First-principles data

LDA gives a neutral In vacancy (next to 4 Sb) in trigonal InAlSbAs (No. 156) (supercell size: 36 atoms, reference: pure elements) (remark: doubtful: it includes the strain energy of another functional's geometry) a formation energy of 1.53 eV.

r²SCAN predicts that a neutral As vacancy in wurtzite AlAs (36-atom supercell, As-rich conditions) has a formation energy of 4.51 eV.

PET-MAD-S 1.6 (machine-learned potential) predicts that a neutral vacancy (site 2 of 2) in dhcp Al (supercell size: 36 atoms, reference: pure elements) has a formation energy of 0.73 eV.

PBE predicts that a neutral Au vacancy (site 3 of 3) in monoclinic AgCuAu3Sn3 (No. 6) (supercell size: 32 atoms, reference: pure elements) has a formation energy of 0.87 eV.

r2SCAN+rVV10 predicts that a neutral Nb vacancy in NbWS2Te2 (P-6m2) (24-atom cell, from the pure elements) (remark: doubtful: it includes the strain energy of another functional's geometry) has a formation energy of 1.67 eV.

AM05 gives a neutral Hf vacancy in cubic HfSiO4 (No. 216) (supercell size: 24 atoms, reference: pure elements) (remark: doubtful: it includes the strain energy of another functional's geometry) a formation energy of 18.33 eV.

PET-OMat-S (machine-learned potential) predicts that a neutral O vacancy (6-fold site) in trigonal La2O3 (No. 164) (biaxially strained by -1% in the (0001) plane, supercell of 30 atoms, lanthanum-rich) has a formation energy of 0.52 eV.

PBEsol gives a neutral N vacancy in rhombohedral TiHfCN (No. 160) (supercell size: 28 atoms, reference: pure elements) a formation energy of 3.01 eV.